Simulation summary

| compound | space group | system | method | remark | result |
|---|---|---|---|---|---|
| H/Si(110) (H-capped everywhere but the reacting site) | - | band of the antisymmetric deformation of SiH3 bonded to Si (2 modes per cell) at the reacting site after the step SiH3Cl(g) → SiH3* + Cl* (at two bonded surface atoms (bare Si and bare Si)), 1.3 nm² cell | rev-vdW-DF2 | the product may have lower forms | intensity-weighted average harmonic wavenumber 905 1/cm |
| bare monoclinic HfO2(001) | - | ordered monolayer of the carboxylic acid C13H26O2 (R-COOH → RCOO* + H*, R = dodecyl, H* on a surface anion), 3.79 molecules per nm², 1 per cell | rev-vdW-DF2 | not checked against measurements; includes a rearrangement of the surface | energy change per molecule on reaction of the gas with the uncoated surface (negative if energy is released) -3.33 eV; energy change per unit area on reaction of the gas with the uncoated surface (negative if energy is released) -12.6 eV/nm² |
| organosilicate glass (SiCOH) with CH2 as a quarter of its bridges (modelled as Si32C16O48H32) | - | reaction Si-C + HCl → Si-Cl + H-C of one molecule with one Si-C bond, mean over 3 typical bonds | r²SCAN+rVV10 | this method missed its lab check on reaction energies; the glass is a bond-switching model | ΔE_r with respect to the isolated gas molecule and the empty glass host (exothermic if < 0) 0.21 eV |
| hexagonal La2O3 | - | Al at the La position (Al_La), in its lowest form at each charge | r2SCAN | the supercell may bias an open shell's anisotropy; not checked against measurements | lowest eigenvalue of the elastic dipole tensor in charge state +1, with the Fermi level at the VBM (positive for lattice expansion) -12.2 eV; intermediate principal double-force moment of the defect (elastic dipole, positive = expansive), charge +1, Fermi level at the top of the valence band -10.1 eV; elastic dipole tensor, max. principal value (q = +1, E_F at VBM, > 0 for expansion) 1.9 eV |
| InGaZnO4 | P2/m | F–N complex (F_O–N_O), Ga and Zn ordered in rows, charge +1, spin 1/2, on the O site with 2 Ga and 2 Zn at a mean 2.03 Å and the O site with 3 In and 1 Zn at a mean 2.12 Å, about Cs symmetry, nucleus: O with 2 Ga at 1.88 to 2.21 Å and 2 Zn at 1.96 to 1.98 Å, 2.79 Å from the atom with the most spin, mean of 2 alike | r²SCAN on HSE06 geometries | in a test radical the isotropic part was over 25% off the all-electron value | a_iso(¹⁷O) -14.6 MHz; axial component of the ¹⁷O hyperfine tensor, (A∥ − A_iso)/2 -6.33 MHz |
| bare Ir(111) facet | - | reaction SiH2Cl2 → SiH2Cl* + Cl* (dissociative adsorption), 1.02 nm² cell | rev-vdW-DF2//r²SCAN+rVV10 | not checked against measurements; other bonds change too | reaction energy with the separated reactants as the zero of energy, to the product -2.16 eV |
| an As dangling bond (backed by one Al, one Ga and one In) with added OH near the interface of Al2O3 on As-terminated In0.5Ga0.5As(001) | - | 0.8 Å into the In0.5Ga0.5As from interface 2, the lower As-terminated (001) face of In0.5Ga0.5As against Al2O3 | HSE06 | one site in one model; the passivant doesn't stay bonded at the defect; the defect moves or rebonds away from this site | integrated spin density in charge state -1 1 Bohr magnetons; largest Hirshfeld atomic magnetic moment, on As, in charge state -1 0.41 Bohr magnetons |
| an isolated pair of neutral S and Pt atoms | - | lowest electronic state found, the interaction energy over the bare nuclei's repulsion | scalar-relativistic r²SCAN | not checked against measurements | Coulomb screening factor for atoms 0.3 Å apart 0.122; Coulomb screening factor for atoms 0.35 Å apart 0.0956; Coulomb screening factor for atoms 0.4 Å apart 0.0758; Coulomb screening factor for atoms 0.45 Å apart 0.0603; Coulomb screening factor for atoms 0.5 Å apart 0.0483; Coulomb screening factor for atoms 0.6 Å apart 0.0321 |
| 2H-MoS2 | P63/mmc | P on S's site, with the pure elements as reservoirs | r²SCAN+rVV10 with HSE06 band edges | not checked against measurements | defect formation enthalpy with the Fermi energy at midgap 1.27 eV; stable charge state q at midgap E_F -1 e |
| CdS | P63mc | I1 stacking fault on (0001), repeated every 51 Å | TASK on r²SCAN geometries | not checked against measurements | calculated band gap reduction 0.013 eV; valence band maximum relative to that of the perfect crystal 0.003 eV; conduction band offset relative to the perfect crystal (positive upward) -0.010 eV |
| amorphous TiO2 with 4.1 OH per 100 Å² of surface | - | bis(ethylcyclopentadienyl)ruthenium adsorbed on a full inhibitor layer of butanethiol (bound by BuSH + OH* → C4H9S* + H2O; 2.7 per nm²), 1.46 nm² cell | r²SCAN+rVV10 | one patch of a glass that a learned potential made | nearest-neighbour distance from the molecule's H to inhibitor S 2.84 Å; vertical distance of the precursor's Ru above the undisturbed layer's highest heavy atom 0.7 Å; sum of the Bader net atomic charges over the adsorbed molecule 0.01 e |
| the reaction SiHCl* → SiH* + Cl* on Si-terminated NbSi2(10-12) | - | - | RPBE//rev-vdW-DF2 | the saddle is mainly another motion than the bond's breaking | E_a from the adsorbed reactant 0.48 eV |